Relaxed structures from a DFT study of N on Si's site at the C core of the Frank partial of vacancy type in SiC (P63mc)

They can include metastable forms and reference structures, such as a clean host or a free molecule. Learned potentials proposed many of the starting structures, and made any amorphous part.

The defect in the dipole's cell (C360NSi359, charge -1), relaxed in r2SCAN:
720
Lattice="15.9459 -19.0004 0.0069 16.0182 19.0004 0.1043 0 0 12.3107" pbc="T T T"
C 15.935 -9.071 0.033
Si 14.177 -8.36 0.027
Si 19.475 -8.437 0.047
Si 10.65 -5.555 0.024
C 14.19 -6.48 0.053
C 19.48 -6.549 0.068
Si 15.978 -5.925 0.068
Si 21.235 -5.866 0.071
C 16.021 -4.054 0.101
C 21.249 -4.001 0.088
C 10.685 -3.681 0.076
Si 17.788 -3.435 0.102
Si 12.52 -3.305 0.108
C 17.859 -1.562 0.134
Si 16.119 -0.929 0.148
Si 21.35 -0.907 0.13
C 14.293 3.417 0.14
C 19.491 3.421 0.133
Si 10.767 3.754 0.105
Si 21.254 3.978 0.126
Si 16.035 4.059 0.133
C 10.701 5.607 0.088
Si 7.131 5.724 0.054
C 21.28 5.846 0.099
C 16.014 5.933 0.108
Si 12.468 6.38 0.099
Si 17.776 6.57 0.103
C 7.134 7.638 0.055
C 12.473 8.257 0.085
C 17.771 8.463 0.085
Si 10.664 8.682 0.075
Si 15.995 9.08 0.084
C 12.619 -1.466 0.188
C 16.107 0.935 0.169
C 21.254 0.917 0.237
C 10.908 0.99 0.2
Si 19.53 1.548 0.182
Si 14.375 1.559 0.182
Si 10.89 -0.809 0.287
Si 6.427 0.239 1.262
C 7.986 -3.335 1.437
Si 4.461 -2.308 1.435
C 4.526 -0.362 1.37
Si 0.798 0.321 1.441
C 25.277 0.46 1.429
C 16.793 -16.755 1.479
C 18.626 -14.205 1.521
C 13.239 -14.036 1.51
Si 15.036 -13.488 1.519
Si 20.415 -13.528 1.543
C 15.045 -11.568 1.546
C 9.734 -11.098 1.525
Si 13.288 -10.819 1.541
C 7.945 -8.389 1.508
Si 11.512 -8.141 1.544
C 6.158 -5.684 1.486
Si 7.962 -5.235 1.476
C 2.63 -2.904 1.456
Si 27.19 0.527 1.522
C 6.382 2.253 1.481
Si 2.676 2.871 1.475
C 20.405 -11.597 1.568
Si 18.612 -11 1.56
C 18.6 -9.099 1.58
C 13.265 -8.924 1.559
C 23.927 -8.755 1.596
Si 16.83 -8.455 1.578
Si 22.121 -8.31 1.592
C 16.841 -6.566 1.603
C 22.117 -6.442 1.607
C 11.512 -6.254 1.562
Si 18.609 -5.936 1.61
Si 13.331 -5.82 1.592
Si 23.864 -5.709 1.6
C 18.64 -4.064 1.635
C 13.381 -3.967 1.634
C 23.841 -3.892 1.601
Si 15.168 -3.409 1.643
Si 20.393 -3.402 1.633
Si 9.803 -3.03 1.638
Si 25.49 -2.966 1.597
C 29.111 -2.933 1.579
Si 24.222 -1.088 1.561
C 30.903 -0.307 1.557
C 27.374 2.521 1.579
Si 29.191 3.025 1.588
Si 8.099 3.193 1.57
Si 23.882 3.79 1.586
C 8.066 5.149 1.572
C 23.937 5.644 1.599
C 13.374 5.844 1.645
C 18.643 5.93 1.645
Si 25.758 6 1.612
Si 9.787 6.084 1.621
Si 15.129 6.538 1.643
Si 20.421 6.501 1.636
C 9.802 7.972 1.613
Si 7.988 8.366 1.592
C 15.126 8.424 1.626
C 20.42 8.387 1.62
Si 23.996 8.719 1.615
Si 13.332 8.944 1.622
Si 18.658 9.073 1.62
C 13.32 10.843 1.604
C 18.642 10.972 1.605
Si 11.511 11.302 1.598
Si 22.2 11.408 1.607
Si 16.859 11.633 1.604
C 11.495 13.216 1.591
C 16.841 13.555 1.588
Si 13.216 14.091 1.586
Si 18.638 14.171 1.584
Si 14.973 16.755 1.567
C 15.247 -1.543 1.681
C 20.481 -1.545 1.664
Si 13.514 -0.904 1.712
Si 18.723 -0.934 1.674
C 13.498 0.938 1.706
C 18.677 0.929 1.714
Si 16.946 1.564 1.703
C 11.672 3.336 1.68
C 16.893 3.441 1.674
C 22.096 3.355 1.668
Si 13.408 3.993 1.674
Si 18.644 4.052 1.669
C 9.861 -1.195 1.846
Si 11.741 1.52 1.763
Si 22.177 1.498 1.807
C 8.683 -0.315 2.352
C 7.242 -0.672 2.707
Si 7.13 -2.582 2.941
Si 3.579 0.297 2.93
Si 24.469 1.266 2.929
C 14.049 -16.692 3.018
Si 15.879 -16.101 3.023
Si 8.845 -7.854 3.049
C 8.827 -5.956 3.032
Si 5.294 -4.974 3.018
C 5.311 -3.049 2.986
C 1.728 -0.329 2.969
C 3.602 2.23 3.004
Si 5.425 2.894 3.022
C 15.92 -14.173 3.053
Si 17.719 -13.559 3.064
Si 12.386 -13.297 3.053
C 17.721 -11.639 3.093
C 12.388 -11.381 3.076
Si 15.945 -10.969 3.089
Si 21.274 -10.898 3.112
Si 10.639 -10.569 3.067
C 15.935 -9.071 3.11
C 21.257 -9.007 3.125
C 10.602 -8.675 3.078
Si 14.177 -8.361 3.104
Si 19.476 -8.439 3.124
Si 24.799 -8.042 3.136
C 19.48 -6.55 3.146
C 14.189 -6.48 3.129
C 24.799 -6.172 3.138
Si 15.977 -5.925 3.144
Si 21.235 -5.866 3.148
Si 10.655 -5.576 3.109
Si 26.519 -5.261 3.136
Si 22.988 -3.312 3.14
C 26.491 -3.334 3.133
Si 28.159 -2.328 3.115
C 23.149 -1.42 3.123
C 28.073 -0.271 3.076
Si 29.965 0.354 3.096
C 24.706 3.095 3.108
Si 26.546 3.321 3.125
C 5.397 4.857 3.069
C 26.608 5.249 3.148
Si 7.141 5.707 3.108
Si 23.079 6.322 3.146
C 7.139 7.627 3.12
C 10.664 10.561 3.137
C 21.302 10.84 3.148
C 15.975 10.981 3.145
Si 14.175 11.554 3.141
Si 19.533 11.575 3.144
C 14.147 13.494 3.127
C 19.515 13.489 3.128
Si 15.928 14.187 3.124
C 15.904 16.115 3.108
Si 17.728 16.747 3.097
C 16.02 -4.054 3.175
C 21.249 -4.002 3.165
C 10.7 -3.715 3.166
Si 17.786 -3.434 3.178
Si 12.537 -3.332 3.185
C 17.856 -1.562 3.208
Si 16.114 -0.931 3.219
Si 21.35 -0.907 3.207
C 16.09 0.933 3.234
Si 14.351 1.553 3.245
C 8.996 2.851 3.175
C 14.287 3.413 3.215
C 19.491 3.42 3.21
Si 10.732 3.751 3.209
Si 21.254 3.978 3.203
Si 16.03 4.056 3.208
C 10.692 5.607 3.175
C 21.279 5.845 3.176
C 16.011 5.93 3.186
Si 12.462 6.378 3.18
Si 17.774 6.568 3.181
C 23.079 8.201 3.153
C 12.471 8.255 3.163
C 17.77 8.462 3.163
Si 10.662 8.68 3.151
Si 21.323 8.948 3.157
Si 15.995 9.078 3.162
C 12.665 -1.505 3.257
Si 10.949 -0.87 3.327
C 11.012 0.917 3.347
C 21.253 0.917 3.314
Si 19.529 1.547 3.257
Si 9.2 1.021 3.476
Si 6.336 0.186 4.334
C 4.484 -0.376 4.446
C 7.986 -3.338 4.512
C 2.619 -2.912 4.536
Si 4.443 -2.326 4.513
Si 0.795 0.32 4.518
C 25.277 0.46 4.507
C 16.792 -16.755 4.556
C 18.627 -14.205 4.597
C 13.24 -14.036 4.588
Si 15.036 -13.489 4.597
Si 20.417 -13.526 4.617
C 15.046 -11.569 4.623
C 20.407 -11.595 4.644
C 9.735 -11.098 4.604
Si 18.612 -10.999 4.637
Si 13.289 -10.82 4.619
C 13.267 -8.926 4.637
C 7.945 -8.391 4.588
Si 11.513 -8.146 4.625
C 11.516 -6.265 4.646
C 6.158 -5.687 4.564
Si 7.964 -5.238 4.558
Si 24.221 -1.088 4.639
C 30.902 -0.307 4.635
Si 27.19 0.527 4.6
C 6.354 2.267 4.555
Si 2.674 2.872 4.55
Si 14.972 16.755 4.645
C 18.599 -9.098 4.657
C 23.925 -8.754 4.671
Si 16.83 -8.455 4.655
Si 22.119 -8.309 4.669
C 16.84 -6.565 4.68
C 22.116 -6.441 4.684
Si 18.607 -5.936 4.687
Si 13.334 -5.828 4.674
Si 23.864 -5.709 4.678
C 18.639 -4.064 4.711
C 13.389 -3.978 4.718
C 23.841 -3.892 4.678
Si 15.174 -3.414 4.722
Si 20.392 -3.402 4.71
Si 9.804 -3.014 4.706
Si 25.49 -2.967 4.674
C 29.111 -2.934 4.657
C 20.48 -1.545 4.74
Si 18.721 -0.935 4.749
C 27.374 2.521 4.657
Si 29.191 3.024 4.666
Si 8.04 3.296 4.686
C 16.892 3.439 4.748
C 22.096 3.354 4.745
Si 23.882 3.79 4.664
Si 18.643 4.051 4.745
C 8.037 5.208 4.676
C 23.937 5.643 4.677
C 13.373 5.843 4.723
C 18.642 5.929 4.722
Si 25.758 6 4.69
Si 9.781 6.098 4.705
Si 15.129 6.537 4.721
Si 20.42 6.5 4.714
C 9.801 7.98 4.693
Si 7.985 8.366 4.667
C 15.125 8.424 4.704
C 20.419 8.386 4.699
Si 23.996 8.718 4.694
Si 13.332 8.944 4.699
Si 18.658 9.071 4.7
C 13.32 10.843 4.682
C 18.64 10.969 4.687
Si 11.51 11.301 4.676
Si 22.2 11.406 4.686
Si 16.857 11.63 4.682
C 11.495 13.216 4.668
C 16.837 13.551 4.667
Si 13.216 14.091 4.664
Si 18.632 14.164 4.662
C 15.262 -1.55 4.761
Si 13.534 -0.912 4.79
C 13.547 0.93 4.805
C 18.673 0.928 4.786
Si 16.94 1.562 4.773
C 11.677 3.324 4.757
Si 13.409 3.992 4.751
C 9.933 -1.18 4.907
Si 11.809 1.509 4.857
Si 22.177 1.497 4.883
C 8.75 -0.08 5.169
C 7.279 -0.572 5.729
Si 7.172 -2.52 6.003
C 1.722 -0.329 6.05
Si 3.567 0.296 6.013
Si 24.469 1.265 6.007
C 14.049 -16.692 6.096
Si 15.879 -16.101 6.101
C 15.921 -14.173 6.13
Si 17.72 -13.559 6.141
Si 12.386 -13.297 6.131
Si 10.64 -10.569 6.147
Si 8.847 -7.852 6.128
C 8.83 -5.953 6.112
Si 5.309 -4.956 6.095
C 5.339 -3.014 6.061
C 3.593 2.23 6.083
Si 5.41 2.899 6.101
C 5.39 4.865 6.15
C 17.722 -11.639 6.17
C 12.388 -11.38 6.155
Si 15.946 -10.969 6.167
Si 21.267 -10.888 6.192
C 15.936 -9.072 6.188
C 21.252 -9 6.203
C 10.602 -8.675 6.158
Si 14.177 -8.362 6.183
Si 19.473 -8.435 6.202
Si 24.798 -8.042 6.214
C 14.191 -6.482 6.211
C 19.478 -6.547 6.223
C 24.798 -6.171 6.216
Si 15.978 -5.926 6.223
Si 21.234 -5.865 6.225
Si 10.656 -5.569 6.186
Si 26.519 -5.261 6.214
C 21.248 -4.001 6.243
C 10.701 -3.705 6.239
Si 22.988 -3.312 6.217
C 26.491 -3.334 6.211
Si 28.159 -2.328 6.193
C 23.149 -1.42 6.201
C 28.074 -0.271 6.154
Si 29.965 0.353 6.174
C 24.706 3.095 6.186
Si 26.546 3.32 6.203
C 26.608 5.249 6.226
Si 7.121 5.745 6.201
Si 23.079 6.322 6.224
C 7.13 7.651 6.205
C 23.079 8.201 6.232
C 12.471 8.257 6.241
C 17.77 8.462 6.242
Si 10.662 8.685 6.23
Si 21.324 8.949 6.236
Si 15.995 9.078 6.24
C 10.664 10.564 6.216
C 21.304 10.841 6.227
C 15.975 10.981 6.224
Si 14.175 11.555 6.219
Si 19.538 11.581 6.222
C 14.146 13.494 6.206
C 19.525 13.501 6.205
Si 15.926 14.187 6.203
C 15.902 16.115 6.187
Si 17.724 16.746 6.177
C 16.023 -4.056 6.256
Si 17.789 -3.435 6.257
Si 12.54 -3.331 6.262
C 17.862 -1.564 6.287
C 12.682 -1.505 6.338
Si 16.124 -0.932 6.299
Si 21.349 -0.907 6.284
C 16.112 0.932 6.318
Si 19.527 1.546 6.332
Si 14.382 1.554 6.331
C 8.992 2.869 6.251
C 14.295 3.414 6.291
C 19.491 3.42 6.286
Si 10.736 3.753 6.284
Si 21.254 3.978 6.28
Si 16.035 4.057 6.285
C 10.692 5.61 6.252
C 21.279 5.845 6.254
C 16.013 5.931 6.263
Si 12.462 6.38 6.257
Si 17.776 6.569 6.259
Si 10.972 -0.863 6.401
C 11.039 0.926 6.432
C 21.252 0.917 6.389
Si 9.222 1.033 6.564
Si 6.362 0.228 7.408
C 4.5 -0.361 7.519
C 16.791 -16.755 7.635
C 6.164 -5.676 7.641
Si 7.968 -5.222 7.632
C 7.994 -3.313 7.585
C 2.628 -2.904 7.612
Si 4.456 -2.31 7.589
Si 0.796 0.321 7.599
C 25.277 0.46 7.585
C 6.357 2.285 7.633
Si 2.671 2.873 7.631
C 18.625 -14.204 7.677
C 13.24 -14.036 7.665
Si 15.037 -13.488 7.674
Si 20.413 -13.521 7.697
C 15.046 -11.568 7.701
C 20.406 -11.591 7.724
C 9.734 -11.097 7.682
Si 18.611 -10.998 7.716
Si 13.288 -10.819 7.697
C 18.598 -9.097 7.735
C 13.266 -8.924 7.716
Si 16.829 -8.455 7.733
C 7.946 -8.386 7.667
Si 22.118 -8.307 7.747
Si 11.512 -8.14 7.704
C 11.513 -6.253 7.727
C 29.111 -2.933 7.735
Si 24.221 -1.087 7.716
C 30.903 -0.307 7.715
Si 27.19 0.527 7.678
C 27.374 2.521 7.734
Si 29.192 3.025 7.744
Si 23.882 3.79 7.741
C 11.495 13.217 7.747
C 16.841 13.555 7.744
Si 13.216 14.092 7.742
Si 18.638 14.171 7.739
Si 14.973 16.755 7.724
C 23.924 -8.75 7.752
C 16.84 -6.565 7.759
C 22.115 -6.44 7.762
Si 18.607 -5.935 7.766
Si 13.334 -5.824 7.753
Si 23.864 -5.709 7.756
C 18.64 -4.063 7.791
C 13.388 -3.974 7.799
C 23.84 -3.892 7.756
Si 15.175 -3.413 7.802
Si 20.393 -3.402 7.789
Si 9.811 -2.998 7.781
Si 25.49 -2.966 7.752
C 15.269 -1.549 7.841
C 20.482 -1.545 7.82
Si 18.724 -0.935 7.83
Si 8.041 3.32 7.757
C 11.689 3.335 7.829
C 16.897 3.44 7.826
C 22.095 3.354 7.822
Si 13.419 3.998 7.826
Si 18.646 4.052 7.823
C 8.032 5.225 7.754
C 23.937 5.643 7.754
C 13.378 5.848 7.8
C 18.644 5.93 7.8
Si 25.757 6 7.768
Si 9.781 6.104 7.782
Si 15.132 6.54 7.798
Si 20.421 6.501 7.791
C 9.8 7.985 7.77
Si 7.984 8.373 7.75
C 15.126 8.426 7.782
C 20.42 8.387 7.778
Si 23.996 8.721 7.772
Si 13.333 8.946 7.777
Si 18.659 9.074 7.778
C 13.32 10.844 7.76
C 18.643 10.974 7.764
Si 11.51 11.303 7.754
Si 22.203 11.413 7.763
Si 16.859 11.633 7.76
Si 13.545 -0.907 7.87
C 13.569 0.934 7.884
C 18.681 0.927 7.867
Si 11.837 1.523 7.93
Si 16.952 1.562 7.855
C 9.944 -1.166 7.976
Si 22.176 1.497 7.959
C 8.766 -0.062 8.227
C 7.291 -0.546 8.81
C 5.347 -3.003 9.137
Si 7.177 -2.5 9.077
C 1.735 -0.325 9.129
Si 3.587 0.302 9.095
Si 24.47 1.265 9.084
C 14.049 -16.692 9.175
Si 15.88 -16.1 9.18
C 15.921 -14.173 9.209
Si 17.719 -13.559 9.22
Si 12.386 -13.297 9.209
C 17.721 -11.638 9.249
C 12.388 -11.38 9.232
Si 15.945 -10.968 9.245
Si 10.639 -10.567 9.224
C 10.6 -8.672 9.235
Si 8.847 -7.844 9.206
C 8.83 -5.938 9.189
Si 5.313 -4.946 9.172
C 28.074 -0.27 9.232
C 3.598 2.235 9.162
Si 5.412 2.909 9.179
C 5.391 4.869 9.229
Si 21.268 -10.89 9.273
C 15.935 -9.071 9.266
C 21.253 -9.001 9.282
Si 14.177 -8.359 9.262
Si 19.474 -8.436 9.28
Si 24.798 -8.04 9.293
C 14.19 -6.479 9.29
C 19.479 -6.548 9.301
C 24.798 -6.17 9.294
Si 15.978 -5.925 9.302
Si 21.234 -5.865 9.304
Si 10.654 -5.55 9.268
Si 26.519 -5.26 9.292
C 16.022 -4.054 9.336
C 21.249 -4.001 9.321
C 10.695 -3.673 9.326
Si 17.789 -3.435 9.336
Si 12.538 -3.318 9.341
Si 22.989 -3.312 9.295
C 26.491 -3.333 9.289
Si 28.159 -2.328 9.271
C 23.15 -1.42 9.279
Si 29.966 0.354 9.253
C 9.008 2.891 9.3
C 24.706 3.095 9.264
Si 26.546 3.321 9.28
C 26.608 5.249 9.303
C 10.697 5.617 9.326
Si 7.125 5.739 9.288
C 21.28 5.845 9.332
C 16.016 5.934 9.34
Si 23.079 6.323 9.302
Si 12.466 6.384 9.333
Si 17.778 6.571 9.336
C 7.132 7.647 9.29
C 23.079 8.202 9.309
C 12.472 8.259 9.318
C 17.772 8.464 9.319
Si 10.663 8.685 9.308
Si 21.324 8.953 9.313
Si 15.996 9.081 9.317
C 10.664 10.565 9.294
C 21.306 10.847 9.304
C 15.976 10.983 9.302
Si 14.176 11.556 9.297
Si 19.54 11.586 9.3
C 14.148 13.496 9.283
C 19.53 13.507 9.282
Si 15.93 14.189 9.281
C 15.908 16.118 9.265
Si 17.733 16.751 9.255
C 17.861 -1.564 9.368
C 12.681 -1.493 9.415
Si 16.122 -0.932 9.383
Si 21.35 -0.907 9.363
C 16.12 0.932 9.399
Si 19.53 1.547 9.413
Si 14.394 1.557 9.41
C 14.304 3.416 9.367
C 19.491 3.42 9.366
Si 10.749 3.764 9.352
Si 21.254 3.978 9.359
Si 16.041 4.06 9.362
Si 10.977 -0.835 9.476
C 11.056 0.948 9.489
C 21.254 0.917 9.469
Si 9.243 1.075 9.608
Si 6.398 0.266 10.507
C 4.531 -0.355 10.604
C 16.794 -16.754 10.714
C 13.239 -14.035 10.743
C 7.946 -8.385 10.742
C 6.168 -5.668 10.719
Si 7.97 -5.208 10.712
C 7.992 -3.291 10.666
C 2.637 -2.899 10.691
Si 4.469 -2.3 10.669
Si 0.801 0.322 10.677
C 25.277 0.46 10.662
C 6.365 2.294 10.703
Si 2.675 2.873 10.711
C 18.626 -14.204 10.755
Si 15.036 -13.488 10.752
Si 20.414 -13.525 10.779
C 15.045 -11.568 10.779
C 20.406 -11.594 10.804
C 9.734 -11.097 10.759
Si 18.611 -10.999 10.794
Si 13.288 -10.819 10.775
C 18.599 -9.098 10.813
C 13.265 -8.924 10.793
C 23.925 -8.751 10.83
Si 16.83 -8.455 10.811
Si 22.119 -8.308 10.826
Si 11.512 -8.139 10.779
C 16.841 -6.565 10.837
C 22.116 -6.44 10.84
C 11.513 -6.252 10.8
Si 18.608 -5.936 10.844
Si 13.332 -5.817 10.832
Si 23.864 -5.709 10.834
C 23.841 -3.891 10.834
Si 25.49 -2.966 10.83
C 29.112 -2.933 10.812
Si 24.222 -1.088 10.794
C 30.905 -0.306 10.792
Si 27.19 0.527 10.756
C 27.374 2.521 10.812
Si 29.191 3.025 10.822
Si 8.069 3.29 10.822
Si 23.882 3.79 10.819
C 8.045 5.201 10.842
C 23.937 5.644 10.832
Si 25.757 6.001 10.845
C 9.801 7.982 10.848
Si 7.985 8.37 10.831
Si 23.996 8.722 10.848
C 13.32 10.845 10.838
C 18.644 10.977 10.841
Si 11.511 11.303 10.832
Si 22.205 11.417 10.841
Si 16.861 11.635 10.838
C 11.495 13.217 10.824
C 16.845 13.557 10.822
Si 13.217 14.092 10.819
Si 18.643 14.176 10.817
Si 14.975 16.756 10.801
C 18.64 -4.064 10.869
C 13.382 -3.963 10.88
Si 15.171 -3.41 10.881
Si 20.393 -3.402 10.867
Si 9.792 -2.94 10.867
C 15.255 -1.547 10.924
C 20.482 -1.545 10.898
Si 18.724 -0.934 10.909
C 18.68 0.928 10.948
Si 16.95 1.563 10.938
C 11.707 3.34 10.893
C 16.895 3.441 10.907
C 22.096 3.354 10.901
Si 13.429 4.003 10.899
Si 18.645 4.053 10.902
C 13.382 5.851 10.875
C 18.644 5.931 10.878
Si 9.786 6.1 10.859
Si 15.135 6.542 10.875
Si 20.421 6.502 10.869
C 15.127 8.427 10.859
C 20.42 8.388 10.854
Si 13.333 8.946 10.854
Si 18.66 9.076 10.855
Si 13.527 -0.902 10.955
C 13.574 0.935 10.961
Si 11.852 1.528 10.989
Si 22.177 1.497 11.039
C 9.917 -1.069 11.061
C 8.829 0.169 11.35
C 7.38 -0.433 11.939
C 5.366 -2.983 12.218
Si 7.209 -2.466 12.174
C 1.736 -0.326 12.205
Si 3.593 0.299 12.174
Si 24.469 1.266 12.161
C 3.605 2.232 12.241
C 14.049 -16.692 12.252
Si 15.88 -16.1 12.257
C 15.92 -14.173 12.286
Si 17.718 -13.559 12.298
Si 12.385 -13.297 12.286
C 17.721 -11.639 12.326
C 12.388 -11.38 12.309
Si 15.945 -10.968 12.323
Si 21.271 -10.893 12.35
Si 10.639 -10.568 12.3
C 10.6 -8.673 12.311
Si 8.846 -7.848 12.281
C 8.828 -5.947 12.263
Si 5.322 -4.939 12.251
Si 28.159 -2.328 12.348
C 28.074 -0.27 12.309
Si 29.966 0.354 12.329
N 9.467 1.224 12.326
C 9.091 2.712 12.326
Si 5.426 2.895 12.261
C 24.706 3.095 12.341
C 5.395 4.859 12.31
C 15.907 16.118 12.341
Si 17.733 16.751 12.331
C 21.255 -9.004 12.359
Si 24.799 -8.041 12.37
C 24.799 -6.171 12.372
Si 26.519 -5.261 12.37
Si 22.989 -3.312 12.373
C 26.491 -3.333 12.366
C 23.149 -1.42 12.357
Si 26.546 3.321 12.358
C 26.607 5.249 12.381
Si 23.079 6.323 12.379
C 23.079 8.202 12.385
Si 21.324 8.951 12.389
C 10.664 10.563 12.371
C 21.305 10.844 12.379
C 15.976 10.983 12.378
Si 14.176 11.556 12.374
Si 19.542 11.587 12.377
C 14.148 13.496 12.36
C 19.535 13.512 12.36
Si 15.93 14.189 12.357
